DFT results

## silicon nitride in P31c, α-Si3N4-type, uniaxial tension along [0001], other stresses relaxed
r2SCAN results
min. Si-N distance at max. stress (neighbors defined at zero strain): 1.71 Å
longest Si-N distance at maximum stress among pairs that are neighbours in the undeformed lattice: 2.02 Å